{"compound": "LiZn2InSe4", "space_group": "I-4", "method": "G0W0 with the Wannier-Mott model (from r2SCAN)", "lowest direct exciton energy (G0W0+BSE) [eV]": 2.64}
{"compound": "NaBaP", "space_group": "P-62m", "method": "G0W0 with the Wannier-Mott model (from r2SCAN)", "lowest direct exciton energy (G0W0+BSE) [eV]": 1.78}
{"compound": "LiClO3", "space_group": "P1", "method": "G0W0 with the Bethe-Salpeter equation (from r2SCAN)", "lowest direct exciton energy (G0W0+BSE) [eV]": 4.28, "calculated Eb of the optical-gap exciton [eV]": 3.24}
{"compound": "AlLi3P2", "space_group": "Ibam", "method": "G0W0 with the Wannier-Mott model (from r2SCAN)", "lowest direct exciton energy (G0W0+BSE) [eV]": 2.86}
{"compound": "Sr2BN2I", "space_group": "P-6m2", "method": "G0W0 with the Bethe-Salpeter equation (from r2SCAN)", "lowest direct exciton energy (G0W0+BSE) [eV]": 3.96, "calculated Eb of the optical-gap exciton [eV]": 0.79}
{"compound": "Ca2PN3", "space_group": "Cmce", "method": "G0W0 with the Wannier-Mott model (from r2SCAN)", "lowest direct exciton energy (G0W0+BSE) [eV]": 4.44}
{"compound": "Ruddlesden-Popper Ba2SnO4", "space_group": "I4/mmm", "method": "G0W0 with the Bethe-Salpeter equation (from r2SCAN)", "lowest direct exciton energy (G0W0+BSE) [eV]": 4.81, "calculated Eb of the optical-gap exciton [eV]": 0.37}
{"compound": "InNaS2", "space_group": "R-3m", "method": "G0W0 with the Bethe-Salpeter equation (from r2SCAN)", "lowest direct exciton energy (G0W0+BSE) [eV]": 3.30, "calculated Eb of the optical-gap exciton [eV]": 0.24}